Simulation summary

* Ga2SeS (space group P-6m2), ordered, space group P-6m2, 0% unlike pairs: PBE+D3(BJ) volume 23.1 Å3/atom
* HfSiCSn (space group P3m1): DFT (LDA) ρ 8.147 g/cc, average nearest-neighbor distance ⟨dNN⟩ 2.236 angstrom, length of lattice vector a 3.188 angstrom, c lattice constant 15.62 angstrom, first-shell ⟨d⟩ at the Hf site 2.732 angstrom
* boron subphosphide (space group R-3m), +1% isotropic strain within the (10-10) plane: HSE06@PBE (remark: doubtful: the step to a band edge, which was taken from another method's bands, may not hold here) theoretical E_gap 3.47 eV; vs expt.: unstrained B6P (R-3m): band gap = 3.3 eV (300 K, indirect)
* ThZnSe3 (space group Cmcm): DFT-PBEsol mh* (harmonic average over directions) 0.263 m0
* AlInGa2Sb4 (space group P-4m2), -0.5% isotropic strain within the (100) plane: AM05 strain energy per atom 0.495 meV atom⁻¹, direction-averaged in-plane stress σip (positive for tension) -0.523 GPa
* ZrNb5N6 (space group C2/m): DFT (r2SCAN) theoretical E_gap 0.00 eV
* Sb4SeTe5 (space group P1), +3% isotropic strain within the (100) plane: r2SCAN+rVV10 theoretical E_gap 0.29 eV
* SiGe (space group R-3m): DFT-PBE length of lattice vector a 3.960 angstrom, c lattice constant 19.42 angstrom, ρ 3.805 g/cc, average nearest-neighbor distance ⟨dNN⟩ 2.415 angstrom
* V3Hf2Ta3C8 (space group Pm), +3% isotropic strain within the (100) plane: DFT-PBE length of lattice vector a 6.222 angstrom, b-axis lattice constant 4.560 angstrom, c lattice constant 7.203 angstrom, ρ 10.51 g/cc, average nearest-neighbor distance ⟨dNN⟩ 2.148 angstrom, shortest center-to-vertex distance in the C coordination polyhedron 2.055 angstrom
* CdCoO2 (space group R3m): DFT (LDA) (remark: not the ground state) volume 12.9 Å3/atom
* Mg2STe (space group R3m): MACE-MPA-0 (machine-learned potential) volume 28.7 Å3/atom
* spinel mercury thiochromite, ε_[110] = -1%, uniaxial: DFT-PBEsol ρ 5.487 g/cc, average nearest-neighbor distance ⟨dNN⟩ 2.396 angstrom, shortest center-to-vertex distance in the S coordination polyhedron 2.378 angstrom, d_max from S to its first coordination shell 2.494 angstrom, mean strain normal to the load axis 0.338 %; vs expt.: unstrained HgCr2S4 (spinel, Fd-3m): density = 5.32 g/cm³
* carbon, ultrathin sheet, in-plane uniaxial ε = +4%, ⊥ shortest lattice translation, other dimensions kept constant: HSE03 (remark: doubtful) work function 4.43 eV
* Sc3In2N5 (space group I4/mmm), +1.5% isotropic strain within the (110) plane: MACE-MPA-0 (machine-learned potential) strain energy per atom 4.995 meV atom⁻¹, direction-averaged in-plane stress σip (positive for tension) 4.242 GPa
* TiIrO4 (space group Cmmm): MACE-MPA-0 (machine-learned potential) formation energy -1.95 eV/atom
* Cs2Zn3N2S (space group P6/mmm): DFT-PBE volume 30.8 Å3/atom